Computed values

crystal, case, method, remark, result
gas-phase reaction Hf(CH3)2Cp2 + Si(OH)2(OSiH3)2 → Hf(OSi(OH)(OSiH3)2)(CH3)Cp2 + CH4, second reactant: a molecular model of a geminal silanol; surface modeled: silica, ωB97M-V//ωB97X-D3(BJ), -, Eckart tunneling correction factor for the highest transition state at 100 °C 1.1; Eckart tunneling correction factor for the highest transition state at 200 °C 1.1; Eckart tunneling correction factor for the highest transition state at 300 °C 1; Eckart tunneling correction factor for the highest transition state at 400 °C 1
the gas-phase protolysis SiH3N(CH3)2 + CH3OH → SiH2(N(CH3)2)(OCH3) + H2, -, ωB97M-V//ωB97X-D3(BJ), -, Eckart tunneling correction factor for the highest transition state at 100 °C 2.8; Eckart tunneling correction factor for the highest transition state at 200 °C 1.8; Eckart tunneling correction factor for the highest transition state at 300 °C 1.5; Eckart tunneling correction factor for the highest transition state at 400 °C 1.3
gas-phase reaction Mo(CO)5 + C6H5OH → MoH(OC6H5)(CO)5, "second reactant: a molecular model of a phenolic hydroxyl; surface modeled: an oxidised carbon mask, or a resist", ωB97M-V//ωB97X-D3(BJ), -, Eckart tunneling correction factor for the highest transition state at 100 °C 2.5; Eckart tunneling correction factor for the highest transition state at 200 °C 1.7; Eckart tunneling correction factor for the highest transition state at 300 °C 1.5; Eckart tunneling correction factor for the highest transition state at 400 °C 1.3
gas-phase reaction HfI4 + SiCl(OSiH3)3 → HfClI3 + SiI(OSiH3)3, second reactant: a molecular model of a chloride; surface modeled: silica, ωB97M-V//ωB97X-D3(BJ), "another of the model's groups binds in the highest saddle, which may lie too low", Eckart tunneling correction factor for the highest transition state at 100 °C 1; Eckart tunneling correction factor for the highest transition state at 200 °C 1; Eckart tunneling correction factor for the highest transition state at 300 °C 1; Eckart tunneling correction factor for the highest transition state at 400 °C 1
gas-phase ligand exchange Rh(hfac)(CO)2 + Al(CH3)3 → Rh(CH3)(CO)2 + Al(hfac)(CH3)2, hfac: hexafluoroacetylacetonate, ωB97M-V//ωB97X-D3(BJ), -, Eckart tunneling correction factor for the highest transition state at 100 °C 1; Eckart tunneling correction factor for the highest transition state at 200 °C 1; Eckart tunneling correction factor for the highest transition state at 300 °C 1; Eckart tunneling correction factor for the highest transition state at 400 °C 1
gas-phase reaction CH3C(O)OH + cyclo[OSiH2OSiH2] → CH3C(O)OSiH2OSiH2OH, second reactant: a molecular model of a siloxane ring of two Si; surface modeled: silica, ωB97M-V//ωB97X-D3(BJ), -, Eckart tunneling correction factor for the highest transition state at 100 °C 1; Eckart tunneling correction factor for the highest transition state at 200 °C 1; Eckart tunneling correction factor for the highest transition state at 300 °C 1; Eckart tunneling correction factor for the highest transition state at 400 °C 1
gas-phase conversion of SiCl4 to SiCl3OH via protonolysis by H2O with release of HCl, -, ωB97M-V//ωB97X-D3(BJ), -, Eckart tunneling correction factor for the highest transition state at 100 °C 1.2; Eckart tunneling correction factor for the highest transition state at 200 °C 1.1; Eckart tunneling correction factor for the highest transition state at 300 °C 1.1; Eckart tunneling correction factor for the highest transition state at 400 °C 1
gas-phase protolysis IrCp(CO)2 + CH3OH → Ir(CH3O)(CO)2 + CpH, -, ωB97M-V//ωB97X-D3(BJ), -, Eckart tunneling correction factor for the highest transition state at 100 °C 1; Eckart tunneling correction factor for the highest transition state at 200 °C 1; Eckart tunneling correction factor for the highest transition state at 300 °C 1; Eckart tunneling correction factor for the highest transition state at 400 °C 1
homogeneous gas reaction in which HfF4 and Si2H6 swap ligands to yield HfHF3 and SiH3SiH2F, -, ωB97M-V//ωB97X-D3(BJ), -, Eckart tunneling correction factor for the highest transition state at 100 °C 1; Eckart tunneling correction factor for the highest transition state at 200 °C 1; Eckart tunneling correction factor for the highest transition state at 300 °C 1; Eckart tunneling correction factor for the highest transition state at 400 °C 1
the gas-phase reaction RuO4 + Si(OH)(NH2)3 → RuO3(OSi(NH2)3)(OH), second reactant: a molecular model of a silanol on nitride; surface modeled: silicon nitride, ωB97M-V//ωB97X-D3(BJ), -, Eckart tunneling correction factor for the highest transition state at 100 °C 2.2; Eckart tunneling correction factor for the highest transition state at 200 °C 1.6; Eckart tunneling correction factor for the highest transition state at 300 °C 1.4; Eckart tunneling correction factor for the highest transition state at 400 °C 1.3
the gas-phase abstraction Ni(tmeda)Cl2 + CH3 → Ni(CH3N(CH3)CH2CHN(CH3)CH3)Cl2 + CH4, tmeda: tetramethylethylenediamine, ωB97M-V//ωB97X-D3(BJ), spin-contaminated, Eckart tunneling correction factor for the highest transition state at 100 °C 11; Eckart tunneling correction factor for the highest transition state at 200 °C 4; Eckart tunneling correction factor for the highest transition state at 300 °C 2.5; Eckart tunneling correction factor for the highest transition state at 400 °C 1.9
gas-phase abstraction SiH(N(CH3)2)3 + OH → Si(N(CH3)2)3 + H2O, -, ωB97M-V//ωB97X-D3(BJ), -, Eckart tunneling correction factor for the highest transition state at 100 °C 1; Eckart tunneling correction factor for the highest transition state at 200 °C 1; Eckart tunneling correction factor for the highest transition state at 300 °C 1; Eckart tunneling correction factor for the highest transition state at 400 °C 1
homogeneous gas reaction in which MoBr4 and AlH3 swap ligands to yield MoHBr3 and AlH2Br, -, ωB97M-V//ωB97X-D3(BJ), -, Eckart tunneling correction factor for the highest transition state at 100 °C 1; Eckart tunneling correction factor for the highest transition state at 200 °C 1; Eckart tunneling correction factor for the highest transition state at 300 °C 1; Eckart tunneling correction factor for the highest transition state at 400 °C 1
the gas-phase reaction CH3CH2SH + Si(OH)3(Si(OH)3) → SiH(OH)3 + Si(OH)3(SCH2CH3), "second reactant: a molecular model of an oxygen vacancy, which is an Si-Si bond; surface modeled: silica", ωB97M-V//ωB97X-D3(BJ), -, Eckart tunneling correction factor for the highest transition state at 100 °C 1.1; Eckart tunneling correction factor for the highest transition state at 200 °C 1; Eckart tunneling correction factor for the highest transition state at 300 °C 1; Eckart tunneling correction factor for the highest transition state at 400 °C 1
"MoO2Cl2 + SiH4 → Mo(SiH3O)(OH)Cl2 (addition, gas phase)", -, ωB97M-V//ωB97X-D3(BJ), -, "ratio of the Eckart tunneling-corrected to the uncorrected rate constant at 100 °C (highest TS, singlet pathway) 5.1; ratio of the Eckart tunneling-corrected to the uncorrected rate constant at 200 °C (highest TS, singlet pathway) 2.4; ratio of the Eckart tunneling-corrected to the uncorrected rate constant at 300 °C (highest TS, singlet pathway) 1.8; ratio of the Eckart tunneling-corrected to the uncorrected rate constant at 400 °C (highest TS, singlet pathway) 1.5"
silylation channel of the gas-phase SiH3N(CH3)2 + SiH2Cl2 reaction leading to SiH3SiHCl2 + HN(CH3)2, -, ωB97M-V//ωB97X-D3(BJ), -, Eckart tunneling correction factor for the highest transition state at 100 °C 1; Eckart tunneling correction factor for the highest transition state at 200 °C 1; Eckart tunneling correction factor for the highest transition state at 300 °C 1; Eckart tunneling correction factor for the highest transition state at 400 °C 1
gas-phase conversion of NbCl5 to NbCl4I via protonolysis by HI with release of HCl, -, ωB97M-V//ωB97X-D3(BJ), -, Eckart tunneling correction factor for the highest transition state at 100 °C 1.3; Eckart tunneling correction factor for the highest transition state at 200 °C 1.2; Eckart tunneling correction factor for the highest transition state at 300 °C 1.1; Eckart tunneling correction factor for the highest transition state at 400 °C 1.1
vapor-phase conversion of Si(CH3)3(N(CH3)2) to SiH(CH3)2(N(CH3)2) through ligand exchange with AlH3 (coproduct AlH2(CH3)), -, ωB97M-V//ωB97X-D3(BJ), -, Eckart tunneling correction factor for the highest transition state at 100 °C 1; Eckart tunneling correction factor for the highest transition state at 200 °C 1; Eckart tunneling correction factor for the highest transition state at 300 °C 1; Eckart tunneling correction factor for the highest transition state at 400 °C 1
gas-phase protolysis SiH3N(CH3)2 + N2H4 → SiH2(N(CH3)2)(NHNH2) + H2, -, ωB97M-V//ωB97X-D3(BJ), -, Eckart tunneling correction factor for the highest transition state at 100 °C 5.2; Eckart tunneling correction factor for the highest transition state at 200 °C 2.5; Eckart tunneling correction factor for the highest transition state at 300 °C 1.8; Eckart tunneling correction factor for the highest transition state at 400 °C 1.5
gas-phase reaction Si(CH3)3(NHSi(CH3)3) + B(OH)(OSiH3)2 → Si(CH3)3(OB(OSiH3)2) + Si(CH3)3(NH2), second reactant: a molecular model of boron's hydroxyl; surface modeled: silica, ωB97M-V//ωB97X-D3(BJ), -, Eckart tunneling correction factor for the highest transition state at 100 °C 1; Eckart tunneling correction factor for the highest transition state at 200 °C 1; Eckart tunneling correction factor for the highest transition state at 300 °C 1; Eckart tunneling correction factor for the highest transition state at 400 °C 1
gas-phase ligand exchange Ir(MeCp)(chd) + Al(CH3)3 → Ir(CH3)(chd) + Al(MeCp)(CH3)2, "chd: 1,3-cyclohexadiene", ωB97M-V//ωB97X-D3(BJ), -, Eckart tunneling correction factor for the highest transition state at 100 °C 1; Eckart tunneling correction factor for the highest transition state at 200 °C 1; Eckart tunneling correction factor for the highest transition state at 300 °C 1; Eckart tunneling correction factor for the highest transition state at 400 °C 1
gas-phase protolysis Rh(Me-amd)(CO)2 + HCOOH → Rh(HCOO)(CO)2 + HMe-amd, "HMe-amd: N,N'-dimethylacetamidine, Me-amd: N,N'-dimethylacetamidinate", ωB97M-V//ωB97X-D3(BJ), -, Eckart tunneling correction factor for the highest transition state at 100 °C 1; Eckart tunneling correction factor for the highest transition state at 200 °C 1; Eckart tunneling correction factor for the highest transition state at 300 °C 1; Eckart tunneling correction factor for the highest transition state at 400 °C 1
the gas-phase ligand exchange TiCl4 + SiH2Cl2 → TiHCl3 + SiHCl3, -, ωB97M-V//ωB97X-D3(BJ), -, Eckart tunneling correction factor for the highest transition state at 100 °C 1; Eckart tunneling correction factor for the highest transition state at 200 °C 1; Eckart tunneling correction factor for the highest transition state at 300 °C 1; Eckart tunneling correction factor for the highest transition state at 400 °C 1
homogeneous gas reaction in which GeCl4 and SiH3N(CH3)2 swap ligands to yield GeCl3N(CH3)2 and SiH3Cl, -, ωB97M-V//ωB97X-D3(BJ), -, Eckart tunneling correction factor for the highest transition state at 100 °C 1; Eckart tunneling correction factor for the highest transition state at 200 °C 1; Eckart tunneling correction factor for the highest transition state at 300 °C 1; Eckart tunneling correction factor for the highest transition state at 400 °C 1
silylation channel of the gas-phase Ga(CH3)3 + Si2H6 reaction leading to Ga(SiH3)(CH3)2 + SiH3CH3, -, ωB97M-V//ωB97X-D3(BJ), -, Eckart tunneling correction factor for the highest transition state at 100 °C 1.1; Eckart tunneling correction factor for the highest transition state at 200 °C 1; Eckart tunneling correction factor for the highest transition state at 300 °C 1; Eckart tunneling correction factor for the highest transition state at 400 °C 1
gas-phase ligand exchange Rh(acac)(cod) + Al(CH3)3 → Rh(CH3)(cod) + Al(acac)(CH3)2, "acac: acetylacetonate, cod: 1,5-cyclooctadiene", ωB97M-V//ωB97X-D3(BJ), -, Eckart tunneling correction factor for the highest transition state at 100 °C 1; Eckart tunneling correction factor for the highest transition state at 200 °C 1; Eckart tunneling correction factor for the highest transition state at 300 °C 1; Eckart tunneling correction factor for the highest transition state at 400 °C 1
gas-phase reaction Hf(CH3)2Cp2 + Si(NH2)4 → Hf(NHSi(NH2)3)(CH3)Cp2 + CH4, second reactant: a molecular model of an amino group; surface modeled: silicon nitride, ωB97M-V//ωB97X-D3(BJ), -, Eckart tunneling correction factor for the highest transition state at 100 °C 4.2; Eckart tunneling correction factor for the highest transition state at 200 °C 2.3; Eckart tunneling correction factor for the highest transition state at 300 °C 1.7; Eckart tunneling correction factor for the highest transition state at 400 °C 1.5
"MoO2F2 + HI → MoO(OH)F2I (addition, gas phase)", -, ωB97M-V//ωB97X-D3(BJ), -, Eckart tunneling correction factor for the highest transition state at 100 °C 2.6; Eckart tunneling correction factor for the highest transition state at 200 °C 1.8; Eckart tunneling correction factor for the highest transition state at 300 °C 1.5; Eckart tunneling correction factor for the highest transition state at 400 °C 1.3
homogeneous gas reaction in which ZrCl4 and Zn(C2H5)2 swap ligands to yield Zr(C2H5)Cl3 and Zn(C2H5)Cl, -, ωB97M-V//ωB97X-D3(BJ), -, Eckart tunneling correction factor for the highest transition state at 100 °C 1; Eckart tunneling correction factor for the highest transition state at 200 °C 1; Eckart tunneling correction factor for the highest transition state at 300 °C 1; Eckart tunneling correction factor for the highest transition state at 400 °C 1
the gas-phase oxidative addition Ir(acac)(CO) + CH3OH → IrH(CH3O)(acac)(CO), acac: acetylacetonate, ωB97M-V//ωB97X-D3(BJ), -, Eckart tunneling correction factor for the highest transition state at 100 °C 1; Eckart tunneling correction factor for the highest transition state at 200 °C 1; Eckart tunneling correction factor for the highest transition state at 300 °C 1; Eckart tunneling correction factor for the highest transition state at 400 °C 1
gas-phase conversion of RhF6 to RhF5I via protonolysis by HI with release of HF, -, ωB97M-V//ωB97X-D3(BJ), -, "Eckart tunneling factor at the highest transition state (100 °C, quartet path) 1; Eckart tunneling factor at the highest transition state (200 °C, quartet path) 1; Eckart tunneling factor at the highest transition state (300 °C, quartet path) 1; Eckart tunneling factor at the highest transition state (400 °C, quartet path) 1"
homogeneous gas reaction in which MoO2Cl2 and Si2H6 swap ligands to yield MoH(O)2Cl and SiH3SiH2Cl, -, ωB97M-V//ωB97X-D3(BJ), -, Eckart tunneling correction factor for the highest transition state at 100 °C 1; Eckart tunneling correction factor for the highest transition state at 200 °C 1; Eckart tunneling correction factor for the highest transition state at 300 °C 1; Eckart tunneling correction factor for the highest transition state at 400 °C 1